Simulation summary

- monoclinic ordered Sr0.5Ca0.5P2 (space group C2, no. 5), at 1 GPa: r²SCAN (remark: doubtful: the k-mesh, or the interpolation on it, may be too coarse) density of states within about 0.2 eV of the Fermi level 0.239 states/eV per atom
- cubic W (space group Im-3m, no. 229): vdW-DF2 density of states within about 0.2 eV of the Fermi level 0.492 states/eV per atom, mean Fermi velocity 7.483 10⁵ m/s, shear modulus (Hill average) 129.7 GPa, Young's modulus (Hill average) 335.1 GPa, elastic constant C11 448.7 GPa, elastic constant C12 177.9 GPa [experimental value: shear modulus = 152 GPa (bcc), Young's modulus = 400 GPa (wire), C11 = 501 GPa (cubic, single crystal, 293 K), C12 = 198 GPa (cubic, single crystal, 293 K)]
- Mn4FeNi3 (space group Pmmm), +1% uniaxial strain along [010]: GGA-PBEsol density of states within about 0.2 eV of the Fermi level 0.936 states/eV per atom, spin polarisation near the Fermi level 3.89 %, largest spin moment on one atom 3.405 μB, energy relative to the unstrained cell 0.622 meV/atom, uniaxial stress, positive in tension 1.780 GPa
- rhombohedral intermetallic Rh4CuAl3 (space group R-3m, no. 166): TASK density of states within about 0.2 eV of the Fermi level 0.328 states/eV per atom
- rhombohedral Ba4O3 (barium oxide) (space group R-3m, no. 166), at 4 GPa: LDA density of states within about 0.2 eV of the Fermi level 0.376 states/eV per atom
- tetragonal intermetallic NbRu2Al3 (space group P4/mmm, no. 123), +1.12% shear strain between [001] and [100]: MS-PBEl density of states within about 0.2 eV of the Fermi level 0.689 states/eV per atom, energy relative to the unstrained cell 0.696 meV/atom, shear stress 1.388 GPa
- monoclinic Sn4O5 (tin oxide) (space group C2/m, no. 12): HSE06 density of states within about 0.2 eV of the Fermi level 0.102 states/eV per atom
- cubic intermetallic Hf6InBi (space group Pm-3, no. 200), on the lattice of Ti6InBi: v2-sregTM density of states within about 0.2 eV of the Fermi level 1.026 states/eV per atom
- tetragonal intermetallic MoNi5Al4 (space group P4/mmm, no. 123), +1% biaxial strain in the (001) plane: HSE06 density of states within about 0.2 eV of the Fermi level 0.368 states/eV per atom
- ScHfAu4Si2 (space group Amm2), -2.4% biaxial strain in the (001) plane: HSE12s+SOC density of states within about 0.2 eV of the Fermi level 0.210 states/eV per atom
- tetragonal intermetallic Ce2Pt4ZnAl3 (space group P-4m2, no. 115): GGA-PBEsol (remark: doubtful) density of states within about 0.2 eV of the Fermi level 1.589 states/eV per atom
- La4Pd3Li (space group Pmm2), on the lattice of La4Au3Li: HSE06 density of states within about 0.2 eV of the Fermi level 0.710 states/eV per atom
- Y2Sb (space group P4/nmm): SCAN density of states within about 0.2 eV of the Fermi level 0.742 states/eV per atom
- Sc2AsSb (space group P63/mmc): r²SCAN density of states within about 0.2 eV of the Fermi level 0.185 states/eV per atom, shear modulus (Hill average) 50.00 GPa, Young's modulus (Hill average) 124.2 GPa, elastic constant C11 129.9 GPa, elastic constant C12 46.29 GPa, elastic constant C13 57.97 GPa
- hexagonal V4AuAsO2 (space group P-6m2, no. 187), on the lattice of Ti4AuAsO2: LAK density of states within about 0.2 eV of the Fermi level 1.114 states/eV per atom
- Y2Pt3PdZn2 (space group P3m1): N12 density of states within about 0.2 eV of the Fermi level 0.405 states/eV per atom
- Ti3MoCu3 (space group R3m), at 1.5 GPa: r²SCAN density of states within about 0.2 eV of the Fermi level 0.839 states/eV per atom
- tetragonal Ru2Mo2Si3Ge (space group P4mm, no. 99): LDA density of states within about 0.2 eV of the Fermi level 0.616 states/eV per atom
- orthorhombic intermetallic Eu2MgZnAl6 (space group C222, no. 21), +3% biaxial strain in the (100) plane, other dimensions held: HSE06 (remark: doubtful) density of states within about 0.2 eV of the Fermi level 0.212 states/eV per atom
- tetragonal intermetallic Mg5NiIn (space group P4/mmm, no. 123), -0.75% biaxial strain in the (001) plane: LDA density of states within about 0.2 eV of the Fermi level 0.399 states/eV per atom
- tetragonal intermetallic Fe6TlSn (space group P4/mmm, no. 123): OFR2 density of states within about 0.2 eV of the Fermi level 0.933 states/eV per atom, spin polarisation near the Fermi level -54.14 %, largest spin moment on one atom 2.592 μB
- trigonal ReMo2S3Se3 (space group P3m1, no. 156): LDA density of states within about 0.2 eV of the Fermi level 0.451 states/eV per atom
- tetragonal intermetallic CaNiSn (space group P4/nmm, no. 129), -1% uniaxial strain along [001]: r²SCAN density of states within about 0.2 eV of the Fermi level 0.700 states/eV per atom, energy relative to the unstrained cell 0.691 meV/atom, uniaxial stress, positive in tension -0.825 GPa
- tetragonal Ni5GeAs (space group P4/mmm, no. 123): HSE06 density of states within about 0.2 eV of the Fermi level 0.345 states/eV per atom